Calculated properties

formula & symmetry & system & theory & interatomic distance d_P–N from the defect P, averaged over 3 adjacent N atoms [Å] & C–P bond length at the defect [Å] \\
\hline
β-Si3N4 & P63/m & C on N's site next to P on Si's site, charge +1, Cs symmetry & HSE06 at r2SCAN's lattice & 1.661 & 1.745 \\